{"compound": "(321)-oriented Ga₄RhCo₂ surface", "space_group": "No. 139", "method": "DFT-r2SCAN", "surface energy per unit area [J m⁻²]": 1.4}